First-principles data

At the optB88-vdW//r²SCAN+rVV10 level, the reaction Si2Cl6 → Si2Cl5* + Cl* on Cu (111), bare (0.88 nm² cell) (remark: not checked against measurements) shows a reaction energy (from the separated reactants to the adsorbed products, with the surface annealed) of -1.48 eV.
According to r²SCAN+rVV10 on r²SCAN geometries, low-density a-SiO₂ with one extra Cu atom (charge +1, Fermi level at mid-gap, mean over cells' lowest sites) (remark: not checked against measurements; the glass is a bond-switching model) has a solution energy (against bulk Cu) of 2.06 eV and a solution energy (against a free Cu atom) of -2.08 eV.
According to DFT-r2SCAN, an O atom (bonded to 1 In and 2 Ga; 2.95 Å from the defect) (the higher in shift of 2 such) at an O vacancy holding two H (charge 0; as two H on metals; the missing O was bonded to 3 Ga; nearest metals Ga at 2.0 Å, Ga at 2.0 Å, Ga at 2.5 Å, Ga at 3.2 Å and Ga at 3.6 Å) in a-In-Ga-O (cation ratio In:Ga = 1:5) (remark: not checked against measurements; a learned potential made the glass; with the core hole its sign may differ) has an initial-state O 1s binding-energy shift (relative to its element's mean in the defect-free film) of -0.41 eV and an initial-state O 1s binding-energy shift (relative to the same atom without the defect) of -0.09 eV.
At the PBE0-D3(BJ)//ωB97X-D3(BJ) level, the gas-phase dissociative electron attachment e⁻ + Si(SiMe3)F2 → SiF2 + SiMe3⁻ (remark: not checked against measurements) shows a thermochemical threshold energy at 0 K of 0.84 eV.
According to B2GP-PLYP-D3(BJ)//ωB97X-D3(BJ), the gas-phase EI fragmentation pathway Cr(CO)₃ + e⁻ → [Cr(CO)₂]⁺ + CO + 2e⁻ (remark: not checked against measurements; a ground state's spin is unsure) has a thermochemical threshold energy at 0 K of 6.53 eV.
At the scalar-relativistic ωB97M-V level, a two-atom system of uncharged Se and Lu in free space (lowest electronic state found, relative to the separate atoms) (remark: not checked against measurements) shows an interaction energy (0.35 Å apart) of 8345.3 eV, an interaction energy (0.4 Å apart) of 5649.9 eV, an interaction energy (0.45 Å apart) of 3965.7 eV, an interaction energy (0.5 Å apart) of 2855.0 eV, an interaction energy (0.6 Å apart) of 1519.4 eV and an interaction energy (0.7 Å apart) of 836.6 eV.
According to ωB97M-V//ωB97X-D3(BJ), gaseous HfCp(NH2)2 (name: diamido(cyclopentadienyl)hafnium) has a Hf 5d share of the orbital emptied by vertical ionization of 63 %, a Hf 6s share of the orbital emptied by vertical ionization of 26 %, a C 2p share of the orbital emptied by vertical ionization of 5 %, a share of the orbital emptied by vertical ionization that lies outside the free atoms' occupied shells of 5 % and a root-mean-square radius of the orbital emptied by vertical ionization of 1.8 Å.
At the r²SCAN ΔSCF on r²SCAN+rVV10 geometries level, a surface Ti atom (bonded to H and 5 N; 0.1 Å below the adsorbate-free surface's top heavy atom; one of 2 alike) beside intact adsorbed SiH4 on bare TiN (100) substrate (coverage 0.86 per nm²) (remark: its lab check passed, but had no case like this; its calibration, in a metal, may not carry over) shows a core-level Ti 2p3/2 binding energy (from the Fermi level, calibrated to one measured line) of 454.83 eV.
According to ωB97M-V//r²SCAN+rVV10, the reaction O-H* + Ir(acac)3 → O-Ir(acac)2* + Hacac (first ligand exchange) on hydroxylated monoclinic HfO2(-111), with 2.3 terminal OH and 2.3 bridging OH per nm² (1.31 nm² cell) (remark: not checked against measurements) has a desorption energy of the gaseous product of 2.11 eV.
At the rev-vdW-DF2//r²SCAN+rVV10 level, the reaction BH3(g) → BH2* + H* (dissociative adsorption; BH2 goes to the Ge atom and H to the Si atom) at two bonded surface atoms (bare Si and bare Ge) on hydrogen-passivated silicon (110) surface outside the reaction site (1.25 nm² cell) (remark: not checked against measurements) shows an adsorption energy before reaction (negative if bound) of -1.38 eV and a reaction energy (from the separated reactants to the product) of -1.61 eV.
According to DFT-HSE06, a Si dangling bond (backed by two Si and one Ge) with added H near the interface of HfO2/SiO2 on Si0.5Ge0.5(001) strained to Si (0.6 Å into the Si0.5Ge0.5 from interface 4, the lower (001) face of Si0.5Ge0.5 against SiO2) (remark: one site in one model; a lower structure may be missing; this method missed its lab check) has a binding energy (positive if bound) relative to interstitial H 6.7 Å into the Si0.5Ge0.5 (Fermi level at mid-gap of Si0.5Ge0.5) of 2.35 eV and a binding energy (positive if bound) relative to interstitial H 6.7 Å into the Si0.5Ge0.5 (Fermi level at the CBM of Si0.5Ge0.5) of 1.61 eV.
At the ωB97M-V//ωB97X-D3(BJ) level, gaseous InCl2(OH2) (name: aquadichloroindium) shows a In 5s share of the orbital emptied by vertical ionization of 43 %, a Cl 3p share of the orbital emptied by vertical ionization of 31 %, a In 5p share of the orbital emptied by vertical ionization of 18 %, a share of the orbital emptied by vertical ionization that lies outside the free atoms' occupied shells of 7 % and a root-mean-square radius of the orbital emptied by vertical ionization of 2.0 Å.
According to DFT-r2SCAN, the [11̄00] symmetric tilt grain boundary with boundary plane (112̄3) in hcp Re has a shortest Re-Re distance of 2.51 Å.
At the optB88-vdW//rev-vdW-DF2 level, *CHC(C)O + *O → *CC(C)O + *OH on Ru(101̄5) (remark: not checked against measurements) shows a reaction energy (each species adsorbed separately) of 0.46 eV.
At the r²SCAN+rVV10//rev-vdW-DF2 level, NiAl(110), Al/Ni-terminated: cyclo[C(CCH₂)CCHCHCH]* → cyclo[C(CCH)CCHCHCH]* + H* (remark: not checked against measurements) shows a reaction energy (each species adsorbed separately) of 0.16 eV.
At the DFT-PBEsol level, ScRuP (space group P6̄2m) (r2SCAN structure) shows a mean Fermi velocity of 5.61 ×10⁵ m/s.